Computed values

At the HSE06 hybrid DFT level, rhombohedral ordered CdTe0.5S0.5 (R3m) (carriers: both) shows a least vertical distance from the holes' band to the next, near its edge, in HSE06 of 0.43 eV and a mean mass of the heavier carrier in HSE06 of 0.31 mₑ.